First-principles data

- TiCu intermetallic [P-6m2], (0001) plane strained biaxially by -0.8%: r²SCAN DOS within ~0.2 eV of EF 0.988 states/eV per atom, average band velocity magnitude at EF 3.205 10⁵ m/s
- platinum cobalt boride (PtCoB₂) [I-4m2], (001) biaxial strain, ε∥ = +1.5%, ε⊥ = 0: CHGNet 0.3.0 (machine-learned potential) total energy per atom referenced to zero strain 7.237 meV per atom, average in-plane normal stress (+ tensile, − compressive) 7.889 GPa
- IrPtGa₆ intermetallic [P-6m2], at 4 GPa: PET-MAD-S 1.6 (machine-learned potential) cell volume per atom 15.8 Å3/atom
- CuSiP2 [I-42d]: PET-OMat-S (machine-learned potential) bulk modulus 89 GPa
- ZrMnAu intermetallic [C2/m], (010) plane strained biaxially by -1%: GGA-PBEsol length of lattice vector a 10.81 angstrom, lattice parameter b 3.081 angstrom, unit-cell edge length c 6.561 angstrom, mass per unit volume 11.11 g/cm3, avg. NN distance rNN 2.703 angstrom, min. Au–1NN distance 2.686 angstrom
- Hf₂AgCd intermetallic [P4mm]: PET-OMAD-S (machine-learned potential) formation energy from the elements -0.13 eV/atom
- magnesium cadmium oxide (Mg₂Cd₃O₅) [Imm2], cell parameters taken from Mg₂Zn₃O₅: r²SCAN avg. NN distance rNN 1.921 angstrom, mean distance d_avg of the 4 nearest atoms from the Cd site 2.080 angstrom
- tantalum tungsten rhenium sulfide (TaW₂ReS₈) [P2/m]: optB88-vdW formation energy from the elements -0.81 eV/atom
- Zr₂VRe₃ intermetallic [P6₃/mmc]: GGA-PBE formation energy from the elements -0.39 eV/atom
- GeSnC₂ [P-6m2]: r²SCAN (remark: doubtful: it includes the strain energy of another functional's geometry) formation energy from the elements 1.18 eV/atom
- Ge₈Si₇C [Cm], [001] axis strained uniaxially by -2.4%: r²SCAN calculated bandgap 0.00 eV
- ZrSnO4 [P-3m1], +0.75% biaxial strain in the (0001) plane: PET-OMat-S+D3(BJ) (machine-learned potential) cell volume per atom 14.0 Å3/atom
- TlAl2P3 [I-4m2]: GGA-PBE (remark: doubtful) ε(0) 14.7
- CoRuAl₂ intermetallic [P4/mmm], +3% axial strain along [001] at fixed cross-section: GGA-PBEsol (remark: without LO-TO splitting) highest phonon wavenumber at q = 0 (without LO–TO splitting) 357 1/cm
- hafnium chromium nitride (Hf₂CrN₃) [P-3m1]: revPBE (remark: not the ground state) calculated bandgap 0.00 eV
- nickel bismuth oxide (Ni₅BiO₈) [R-3m]: PBE+U cell volume per atom 11.4 Å3/atom
- barium strontium ruthenium oxide (BaSrRu₂O₆) [Imm2], (001) plane strained biaxially by +2.4%: MACE-MPA-0 (machine-learned potential) cell volume per atom 13.3 Å3/atom
- MoSSe, isolated sheet: LAK (remark: doubtful) E_vac − E_VBM 5.63 eV
- Sn₂Te₃S [Cm], (010) plane strained biaxially by -1.5%: r2SCAN+D3(BJ) length of lattice vector a 26.38 angstrom, lattice parameter b 4.041 angstrom, unit-cell edge length c 6.851 angstrom, mass per unit volume 6.119 g/cm3, avg. NN distance rNN 2.774 angstrom, min. Te–1NN distance 2.870 angstrom
- Ta3VSe10 [Amm2]: WC (remark: doubtful: the gap is so narrow that the bands may be inverted) electron effective mass m* 2.64 m0
- TaNbCN [P3m1], +2.4% biaxial strain in the (0001) plane: PET-MAD-S 1.6 (machine-learned potential) cell volume per atom 11.3 Å3/atom
- AlB₃N₃P [P3m1], at 1 GPa: GFN1-xTB (tight binding) cell volume per atom 8.6 Å3/atom
- InGaP2 [P3m1], +4.5% biaxial strain in the (0001) plane, other dimensions held: HSE06@PBE calculated smallest valence-to-conduction band gap at the same k-point 0.877 eV [experimental value: unstrained Ga0.5In0.5P (alloy, F-43m): band gap 1.92 eV (298 K, totally disordered alloy, near 1:1 Ga:In)]
- BePbSTe [R3m]: rev-vdW-DF2 average band velocity magnitude at EF 11.46 10⁵ m/s